Formula; Case; Method; Remark; d(Rh–C) at the transition state for the bond being cleaved [angstrom]; Modulus of the imaginary harmonic frequency of the transition structure on a rigid slab [cm⁻¹]; Bader charge on the adsorbate in the transition state (net) [e]; ZPE correction to Ea,fwd [eV]
the reaction Rh(cod)(Cp)* → Rh(Cp)* + cod* on Rh(100); cod: 1,5-cyclooctadiene; rev-vdW-DF2; "a much lower path may exist; DFT didn't follow the whole path"; 3.03; 44; -0.19; -0.16